DFT results

We ran r2SCAN+rVV10 on monoclinic Hf<sub>0.5</sub>Zr<sub>0.5</sub>O<sub>2</sub>, space group P21/c, with Ge substituted on 6.25% of the cation sublattice (film constrained in plane to the (111) net of the polar phase, biaxially strained by +1%, own lowest-energy orientation, alloy modeled by one Hf<sub>15</sub>Zr<sub>15</sub>Ge<sub>2</sub>O<sub>64</sub> SQS) (remark: the monoclinic phase is strongly distorted) and found that its Ge effective coordination number is 5.1, its mean interatomic distance from Ge to its bonded neighbors is 1.900 Å, its Hf effective coordination number is 6.1, its mean interatomic distance from Hf to its bonded neighbors is 2.115 Å, its Zr effective coordination number is 6.0 and its mean interatomic distance from Zr to its bonded neighbors is 2.119 Å.